DFT results

| Compound | Space group | Functional | Result |
|---|---|---|---|
| rhombohedral YPd$_3$Au$_3$ | R-3, #148 | r2SCAN meta-GGA | number of 4d electrons per yttrium atom in filled states 2.0; centroid of the occupied Y 4d PDOS (E$_F$ = 0) -3.34 eV; number of 4d electrons per palladium atom in filled states 9.4; centroid of the occupied Pd 4d PDOS (E$_F$ = 0) -2.52 eV; number of 5d electrons per gold atom in filled states 9.7; centroid of the occupied Au 5d PDOS (E$_F$ = 0) -4.47 eV |
| rhombohedral K$_2$PbBe$_2$F$_8$ | R-3m, #166 | r2SCAN meta-GGA | Pugh's ductility index (B/G) 2.23; compressional wave velocity 4.25 km/s; sound velocity v$_T$ (shear mode) 2.25 km/s; Debye sound velocity v$_D$ 2.51 km/s; Debye temperature θ$_D$ 316 K; κ$_L$,min 0.87 W/m-K |
| In3Te | Imma | r2SCAN+rVV10 | V$_{zz}$(Te) -5.00 ×10²¹ V/m²; asymmetry parameter of the electric field gradient at Te 0.50 |
| tetragonal MgCd$_2$ZnSe$_4$ | I-4, #82 | GW (G₀W₀@r2SCAN) | calculated minimum direct band gap 2.58 eV; spectral weight of the quasiparticle peak at the VBM 0.78; Z factor at the conduction band edge 0.81; calculated E$_g$^SOC 2.47 eV; calculated direct gap E$_g$,dir with spin-orbit coupling included 2.47 eV |